DFT results

Ti3Ru (space group Immm) was studied in PET-OMAD-S (machine-learned potential), where its wavenumber of the lowest-lying optical phonon at the Brillouin zone centre (negative if imaginary) equals 155.9 1/cm.